First-principles data

| Compound | Space group | System | Functional | Result |
|---|---|---|---|---|
| tetragonal CaMgW2O8 | #118 | - | PBE0 | formation enthalpy -2.49 eV atom⁻¹ |
| Hf4Ge7MoF32 | Pm | (10-2) surface | r2SCAN+rVV10 | surface formation energy 0.16 J/m² |
| monoclinic Ba3Ta2S6 | #6 | treated as non-magnetic | r2SCAN+rVV10 | formation enthalpy -1.77 eV atom⁻¹ |
| TcSi | Pm-3m | (110) surface | DFT (r2SCAN) | electron work function 4.62 eV |
| tetragonal VBO4 | #82 | - | DFT (PBEsol) | shear elastic modulus 20 GPa; Young's modulus 44 GPa |
| cubic Pd27Te5 | #216 | (110) face | DFT (r2SCAN) | CH4 adsorption energy ΔE_ads in the molecular state from r2SCAN -0.16 eV |
| cubic BaLaAlHfO6 | #216 | - | G0W0 with spin-orbit coupling | computed band gap Eg 5.46 eV |
| cubic Zr3Ni3Sb4 | #220 | - | DFT (r2SCAN) | magnetic moment 0.00 μB per atom |
| Sc5Te6Se2 | C2/m | - | DFT (PBEsol) | formation enthalpy -1.25 eV atom⁻¹ |
| tetragonal CaPaSb2 | #141 | (100) face | DFT (r2SCAN) | electron work function 3.87 eV |
| trigonal W3MoS14 | #156 | - | r2SCAN+rVV10 | density ρ 5.07 g/cm³; energy above the convex hull of competing phases 48 meV/atom; cohesive energy 4.70 eV atom⁻¹ |
| monoclinic CsNaAl2Te2S2 | #15 | - | hybrid DFT (HSE06) | computed smallest valence-to-conduction band separation at the same k-point 3.00 eV; computed Eg^SOC 2.82 eV |